V_O + H near the interface of a-La2O3 on a-SiO2, 0.5 Å into the amorphous La2O3 from interface 1 by TASK (remark: one site in one model; a metastable level in HSE06; includes a wider rearrangement of the stack; the same calculation in HSE06 missed its lab check) -> transition level above valence band of amorphous La2O3 (0/-1) 2.75 eV
oxygen vacancy near the a-La2O3/a-HfO2 interface, 1.5 Å into the amorphous La2O3 from interface 2, at a site bonded to 1 Hf + 2 La by r²SCAN (remark: one site in one model; the glass itself may hold the carrier; the same calculation in HSE06 missed its lab check) -> transition level above valence band of amorphous La2O3 (+1/0) 3.38 eV